Computed values

Within DFT-r2SCAN, Mg$_4$ZnCdO$_6$ (space group Pm) (+0.5% biaxial strain parallel to (001)) (remark: doubtful) is found to have a harmonic average of the effective mass of holes over crystal directions of 1.873 mₑ.
ordered CdHf$_{0.5}$Zr$_{0.5}$O$_3$ (space group P4/mmm) was studied in DFT-PBEsol, where its crystal density equals 7.253 g/cm^3, its mean distance to the closest neighbouring atom equals 2.201 Å, its a-axis lattice constant equals 5.761 Å, its unit cell dimension c equals 4.074 Å and its average Cd-site bond length (12 nearest neighbors) equals 2.881 Å.